Simulation summary

- Li2NiPO4F (space group Pnma): r2SCAN+U shifted to the HSE06 gap refractive index extrapolated to infinite wavelength 1.63, clamped-ion dielectric permittivity ε(∞) 2.65, index of refraction at 589 nm 1.64, long-wavelength Δn 0.002, Δn at 589 nm 0.003, Abbe number 67
- Na2TiO6H6 (space group R-3): r2SCAN+rVV10 shifted to the HSE06 gap refractive index extrapolated to infinite wavelength 1.69, clamped-ion dielectric permittivity ε(∞) 2.85, index of refraction at 589 nm 1.72, long-wavelength Δn 0.041, Δn at 589 nm 0.039, Abbe number 33